First-principles data

When an O vacancy with one H 2.8 Å away (charge 0; as H on metal; the missing O was bonded to 1 Ga and 3 Zn; the metals nearest to the vacant site are Zn at 1.9 Å, In at 2.2 Å, Zn at 2.6 Å, Zn at 2.7 Å and Zn at 3.1 Å) in a-InGaZnO₄ obtained at a quenching rate of 3 K ps⁻¹ is calculated with LAK on r2SCAN geometries (remark: not checked against measurements; a learned potential made the glass; it may ionize in a larger cell; this form is never the stable one in HSE06), the square root of the second central moment of the full EPR spectrum due to In, Ga and H hyperfine interactions is 164.8 mT, the RMS field spread σ_B of the whole In, Ga and H EPR hyperfine pattern about its center of gravity (largest single-nucleus contribution excluded) is 14.5 mT and the spin participation ratio (as a fraction of a cell of about 170 atoms) is 0.067. When the gas-phase dissociative electron attachment e⁻ + AsH(NEt2)2 → AsH(NEt2) + NEt2⁻ is calculated with ωB97M-V//ωB97X-D3(BJ) (remark: not checked against measurements), the thermodynamic threshold (T = 0 K) is 1.55 eV. When the lithium–calcium complex (Liᵢ–Ca_Hf) in monoclinic HfO₂ (charge 0, spin 1/2, about C1 symmetry, nucleus: Hf with 7 O at 2.05 to 2.24 Å, 2.12 Å from the atom with the most spin) is calculated with DD-PBE0 on HSE06 geometries (remark: this charge is never the stable one; the isotropic part lacks core polarization), the Hf-177 isotropic HFCC is -14.8 MHz and the ¹⁷⁷Hf dipolar HFC A_dip (A∥ = A_iso + 2A_dip) is -0.56 MHz. We ran r2SCAN-D4//ωB97X-D3(BJ) on the gas-phase dissociative ionization e⁻ + P(SMe)3 → P(SMe)2 + SMe⁺ (rearranged) + 2 e⁻ (remark: not checked against measurements) and found that its thermodynamic threshold (T = 0 K) is 10.45 eV.